When EtOH adsorbed on GaAs(100)-(2×2), ending in As dimers with one H each (molecularly adsorbed at 0.78 per nm²) is calculated with r2SCAN+rVV10, the closest-contact distance between adsorbate H and surface As atoms not bonded to each other is 2.59 Å.